Calculated properties

HfW2VN2 (P4mm) was studied in PBEsol, where its D(E) averaged from about 0.2 eV below to about 0.2 eV above E_F equals 0.411 states/eV per atom.
rock-salt InN (biaxially strained by +1.5% in the (001) plane) was studied in RPBE (remark: doubtful), where its D(E) averaged from about 0.2 eV below to about 0.2 eV above E_F equals 0.024 states/eV per atom.
Within LDA, HfSSe (R3m) (at the lattice parameters of MoSSe) is found to have a D(E) averaged from about 0.2 eV below to about 0.2 eV above E_F of 0.641 states/eV per atom and a Fermi-surface average of v_F of 3.046 10⁵ m/s.
diamond cubic Sn (biaxially strained by -1% in the (001) plane) was studied in PBE, where its D(E) averaged from about 0.2 eV below to about 0.2 eV above E_F equals 0.083 states/eV per atom, its energy relative to the unstrained structure equals 1.330 meV/atom and its ⟨σ_∥⟩ (tension positive) equals -0.555 GPa.
Cu2MnSn (Cmcm) (biaxially strained by -2.25% in the (100) plane) was studied in WC, where its D(E) averaged from about 0.2 eV below to about 0.2 eV above E_F equals 0.507 states/eV per atom, its spin polarisation near the Fermi level equals -28.37 % and its largest local magnetic moment (spin contribution) equals 3.406 μ_B. Experimentally, unstrained Cu2MnSn (Heusler, Fm-3m) has an ordered moment of 4.1 μB (for Mn).
L10 VIr (P4/mmm) (+1.5% biaxial strain in the (001) plane, other dimensions held) was studied in PBE, where its D(E) averaged from about 0.2 eV below to about 0.2 eV above E_F equals 1.159 states/eV per atom, its Fermi-surface average of v_F equals 4.025 10⁵ m/s and its ⟨σ_∥⟩ (tension positive) equals 7.985 GPa.
Within PBEsol, Ta3W3N4 (P4mm) (+1% uniaxial strain along [110]) is found to have a D(E) averaged from about 0.2 eV below to about 0.2 eV above E_F of 0.306 states/eV per atom, an energy relative to the unstrained structure of 2.315 meV/atom and a stress along the uniaxial loading direction (positive for tension) of 6.405 GPa.
TaMo (Cmmm) was studied in r²SCAN, where its D(E) averaged from about 0.2 eV below to about 0.2 eV above E_F equals 0.709 states/eV per atom and its Fermi-surface average of v_F equals 6.628 10⁵ m/s.
Within r2SCAN+D3(BJ), Cu6GaPb (Pmm2) is found to have a D(E) averaged from about 0.2 eV below to about 0.2 eV above E_F of 0.281 states/eV per atom.
Within PBE, MgAl (R-3m) (+1.5% strain along [1-100], no Poisson relaxation) is found to have a D(E) averaged from about 0.2 eV below to about 0.2 eV above E_F of 0.384 states/eV per atom, a Fermi-surface average of v_F of 12.76 10⁵ m/s, an energy relative to the unstrained structure of 1.251 meV/atom and a stress along the uniaxial loading direction (positive for tension) of 1.311 GPa.
Within LDA, A15 V3Pd is found to have a D(E) averaged from about 0.2 eV below to about 0.2 eV above E_F of 1.489 states/eV per atom.
Pt3Fe5 (P4mm) (at p = 12 GPa) was studied in PBEsol, where its D(E) averaged from about 0.2 eV below to about 0.2 eV above E_F equals 1.066 states/eV per atom, its spin polarisation near the Fermi level equals -6.25 % and its largest local magnetic moment (spin contribution) equals 2.819 μ_B.